compound	symmetry	functional	result
Ba5As2O2	Fmmm	r2SCAN+rVV10	O 2p electron count per atom (filled states) 5.3; O 2p-band center vs. VBM (occupied states) -2.66 eV
ZnY₄Se₂	C2/m	r2SCAN+rVV10	(ρλ)_max (worst transport axis) 35.3 ×10⁻¹⁶ Ω m²
NiMnP₂O₈	R3	r2SCAN+U	electron effective mass in the ab plane 3.4 mₑ; electron effective mass along [001] 3.8 mₑ
Au₃Cu₄YO₁₂	Im-3	HSE	largest sphere-integrated Cu moment magnitude 1.03 μB
TiSrCsI₆	P1	HSE	largest sphere-integrated Ti moment magnitude 0.93 μB
BaPdPtO6	P312	r²SCAN	calculated band-gap energy 0.26 eV
RhNiZrHf	F-43m	r²SCAN	shear modulus 36.9 GPa; Young modulus 103 GPa; Poisson coefficient 0.40; calculated density 10.6 g/cm^3; bulk modulus under hydrostatic loading 165 GPa; universal elastic anisotropy index 0.17
Mo₂YLiO₈	P-1	r²SCAN	11 component of the elastic stiffness tensor in Voigt notation 114 GPa; 12 component of the elastic stiffness tensor in Voigt notation 30.4 GPa; 13 component of the elastic stiffness tensor in Voigt notation 27.3 GPa; 22 component of the elastic stiffness tensor in Voigt notation 110 GPa; 23 component of the elastic stiffness tensor in Voigt notation 31.2 GPa; 33 component of the elastic stiffness tensor in Voigt notation 89.8 GPa
MoVZnO₄	C2/c	r2SCAN+U	largest local spin moment inside an integration sphere 1.69 μB; mean spin splitting ⟨ΔEs⟩ of the filled bands (topmost 1 eV) 0.067 eV; average spin splitting in the lowest 1 eV of unoccupied states 0.093 eV; energy difference E_non-AM − EAM between the most stable non-altermagnetic and altermagnetic orders 14 meV per magnetic atom
Rh₇Sc₃P₄	C2/m	r²SCAN	average net Bader charge per Sc atom 1.66 e; average net Bader charge per Rh atom -0.46 e; average net Bader charge per P atom -0.44 e
NiCu	Pmmn	r²SCAN	E_f 0.06 eV/atom
BaLaAu2Sn2	P-3m1	r²SCAN	(ρλ)_max (worst transport axis) 41.6 ×10⁻¹⁶ Ω m²; charge-current spin polarization Pj -28 %
KCuZrTe3	P21/m	r2SCAN+rVV10	K-site Vzz 0.78 ×10²¹ V/m²; asymmetry parameter of the electric field gradient at K 0.97; magnitude of e²qQ/h at the K site 1.14 MHz; highest-frequency K NQR line 0.655 MHz; Cu-site Vzz 1.76 ×10²¹ V/m²; asymmetry parameter of the electric field gradient at Cu 0.03
AlLiS₂	Pna2₁	r²SCAN	E_f -1.48 eV/atom
Ba₃O₂At₂	C2/m	r2SCAN+rVV10	electron effective mass along the b axis 0.44 mₑ; conduction-band effective mass at 4° from the c axis 0.67 mₑ; effective electron mass at 4° to the a* axis 1.4 mₑ
AlPd₃Sc₂	P-3m1	r²SCAN	lightness (L*) 70; a* (CIELAB colour) 16; CIE b* 16; C* (CIELAB color) 22